{"formula": "monoclinic FePTe", "sg": "P2_1/c", "xc": "r2SCAN+rVV10", "calculated max. energy gap near EF [eV]": 1.040, "calculated highest occupied to lowest unoccupied eigenvalue gap [eV]": 1.040}